First-principles data

formula, symmetry, case, functional, result
orthorhombic CoErC2, Amm2, "(102) slab, no spin", DFT-r2SCAN, surface energy 1.9 J/m2
trigonal Al2NbTi3C2, P3m1, (0001) slab, DFT-PBEsol, surface energy 2.1 J/m2
hexagonal V2CAs, P63/mmc, v_C^0 defect, DFT-r2SCAN, change of the net moment by a vacancy 0.00 μB
monoclinic Ti8C3N2, C2/m, -, DFT-PBEsol, volume 12 Å³/atom
Cu2ZnSiSe2S2, Pmn21, -, DFT-r2SCAN, volume 19 Å³/atom
rhombohedral SnGa2Br6, R3, (0001) slab, "HSE06, as a correction to r2SCAN+rVV10", ionisation energy by HSE06 6.56 eV; electron affinity by HSE06 at the most stable face 3.40 eV
monoclinic Y2GeO5, C2/c, -, DFT-HSE06, static dielectric constant 9
orthorhombic Mo3ZrMgO12, Pna21, -, DFT-r2SCAN, density 3.25 g/cm³; energy above competing phases -6 meV/atom; cohesive energy 5.96 eV/atom
orthorhombic InNi9Sb2, Cmcm, -, DFT-r2SCAN, density 9.78 g/cm³; energy above competing phases 41 meV/atom; cohesive energy 4.18 eV/atom; states at Fermi level 0.55 per eV per atom
hexagonal Mo3Ta2Si, P63/mmc, (10-10) slab, r2SCAN+rVV10, surface energy 2.9 J/m2
orthorhombic Ni2MgP, Pnma, -, DFT-r2SCAN, magnetic moment 0.0 μB/atom
AgAuAl2O4, P-6m2, -, "r2SCAN, without spin-orbit coupling, over all directions", electron effective mass 0.58 m_e